Q: What does vdW-DF-C09 give for a neutral missing palladium atom (VPd) (next to 1 Se and 5 Te) in Pd2Te3Se (#4) (24-atom cell, from the pure elements) (remark: doubtful: it includes the strain energy of another functional's geometry)?
A: The formation enthalpy is 0.96 eV.

Q: What does r²SCAN give for a neutral zinc-on-tin antisite defect (ZnSn) in SnZnCu2O4 (#12) (32-atom cell, from the pure elements) (remark: doubtful)?
A: The formation enthalpy is 1.62 eV.

Q: What does OFR2 give for a neutral sulfur-on-selenium antisite defect (SSe) (next to 4 Zn) in Zn3Cd2S2Se3 (#8) (30-atom cell, from the pure elements) (remark: doubtful: it includes the strain energy of another functional's geometry)?
A: The formation enthalpy is -0.17 eV.

Q: What does MACE-MPA-0 (machine-learned potential) give for a neutral Pd vacancy in PdFeCl4 (I-4) (24-atom cell, from the pure elements)?
A: The formation enthalpy is -0.16 eV.

Q: What does HSE06 give for a neutral I vacancy (site 2 of 2) in InGeI3 (Cmcm) (30-atom cell, from the pure elements) (remark: doubtful: it includes the strain energy of another functional's geometry)?
A: The formation enthalpy is 2.51 eV.

Q: What does LDA give for a neutral chromium-on-arsenic antisite defect (CrAs) in CrCuBaAs2 (#119) (25-atom cell, from the pure elements) (remark: doubtful: it includes the strain energy of another functional's geometry)?
A: The formation enthalpy is 5.08 eV.

Task: estimate the HSE06+D3(BJ) result for a neutral missing sulfur atom (VS) (site 1 of 7) in Mo4S7Te (#156) (36-atom cell, from the pure elements) (remark: doubtful: it includes the strain energy of another functional's geometry).
Answer: formation enthalpy 3.92 eV

Q: What does HSE06 give for a neutral missing nitrogen atom (VN) (site 3 of 4) in Al3N2As (#156) (36-atom cell, from the pure elements) (remark: doubtful: it includes the strain energy of another functional's geometry)?
A: The formation enthalpy is 5.22 eV.

Q: What does r2SCAN+D3(BJ)-ATM give for a neutral missing sulfur atom (VS) (next to 3 In) in GaIn3SeS3 (#6) (32-atom cell, from the pure elements) (remark: doubtful: it relaxed to a cell whose proportions differ from the given one's by over 8%)?
A: The formation enthalpy is 2.63 eV.

Q: What does optPBE-vdW give for a neutral S vacancy (site 6 of 9) in a sheet of W2Mo3S9Se (30-atom cell, from the pure elements) (remark: doubtful: it includes the strain energy of another functional's geometry)?
A: The formation enthalpy is 2.77 eV.

Q: What does r2SCAN+rVV10 give for a neutral interstitial hydrogen atom (H_i) in AuCo4Nb (#216) (24-atom cell, from the pure elements) (remark: doubtful: it includes the strain energy of another functional's geometry)?
A: The formation enthalpy is 0.46 eV.

Task: estimate the r²SCAN result for a neutral native arsenic interstitial (As_i) in CrAsSe (#29) (24-atom cell, from the pure elements).
Answer: formation enthalpy 3.87 eV

Task: estimate the r²SCAN result for a neutral missing niobium atom (VNb) in NbTa2N3 (#38) (30-atom cell, from the pure elements).
Answer: formation enthalpy 3.80 eV

Task: estimate the HSE06 result for a neutral Ag interstitial in LiCa2AgCl6 (R3) (30-atom cell, from the pure elements) (remark: doubtful: it includes the strain energy of another functional's geometry).
Answer: formation enthalpy 3.06 eV

Task: estimate the r²SCAN result for a neutral selenium-on-tin antisite defect (SeSn) in SnGe4S2Se3 (#160) (40-atom cell, from the pure elements) (remark: doubtful: it relaxed to a cell whose proportions differ from the given one's by over 8%).
Answer: formation enthalpy 1.57 eV

Q: What does r²SCAN give for a neutral missing lanthanum atom (VLa) in RhLaSi3 (#107) (25-atom cell, from the pure elements)?
A: The formation enthalpy is 4.67 eV.

Q: What does r²SCAN give for a neutral missing tantalum atom (VTa) in IrNbTa2 (#131) (32-atom cell, from the pure elements)?
A: The formation enthalpy is 3.48 eV.

Q: What does r2SCAN+D4 give for a neutral native gallium interstitial (Ga_i) in AlGa3As4 (#4) (64-atom cell, from the pure elements) (remark: doubtful: it includes the strain energy of another functional's geometry)?
A: The formation enthalpy is 2.42 eV.

Q: What does r2SCAN+D3(BJ) give for a neutral missing silver atom (VAg) in SnAg2CaS4 (#121) (32-atom cell, from the pure elements)?
A: The formation enthalpy is 1.23 eV.

Task: estimate the HSE06 result for a neutral missing carbon atom (VC) in Sc4CNSe2 (#10) (32-atom cell, from the pure elements) (remark: doubtful: it includes the strain energy of another functional's geometry).
Answer: formation enthalpy 2.44 eV

Task: estimate the PBEsol result for a neutral tantalum-on-aluminum antisite defect (TaAl) in AlIr2Ta2Sb (#43) (24-atom cell, from the pure elements).
Answer: formation enthalpy 3.08 eV

Q: What does SCAN+rVV10 give for a neutral native arsenic interstitial (As_i) in GaBa2AsP (#59) (30-atom cell, from the pure elements) (remark: doubtful: it includes the strain energy of another functional's geometry)?
A: The formation enthalpy is 0.33 eV.

Task: estimate the r²SCAN result for a neutral missing carbon atom (VC) (site 3 of 3) in Zr8C3N5 (#8) (48-atom cell, from the pure elements).
Answer: formation enthalpy 1.73 eV

Task: estimate the r²SCAN result for a neutral zinc-on-zirconium antisite defect (ZnZr) in GaZnZr4 (#124) (24-atom cell, from the pure elements).
Answer: formation enthalpy 0.89 eV